α-Al2O3 in R-3c, Y-for-Al substitution neighboring a Cl-for-O substitution, charge +2, spin 1/2, about C1 symmetry, nucleus: Cl with 3 Al at 2.15 to 2.25 Å and 1 Y at 2.55 Å, part of the defect, 6.12 Å from the atom with the most spin | DD-PBE0 on HSE06 geometries (remark: the sign means little, as η is near 1) | quadrupolar coupling constant CQ of chlorine-35: 13.9 MHz
β-Ga2O3 in C2/m, C on O's site next to Cl on O's site, charge 0, spin 1/2, on the O site with 3 Ga at a mean 1.91 Å and the O site with 4 Ga at a mean 2.01 Å, about Cs symmetry, nucleus: Cl with 3 Ga at 2.21 to 2.49 Å, part of the defect, 2.92 Å from the atom with the most spin | HSE06 (remark: this charge is never the stable one) | quadrupolar coupling constant CQ of chlorine-35: -17.1 MHz | EFG asymmetry (Vxx − Vyy)/Vzz: 0.45 | net unpaired spin inside the atomic Voronoi polyhedron: 0.009 electrons | p-orbital spin population in the atom's PAW sphere: 0.008 electrons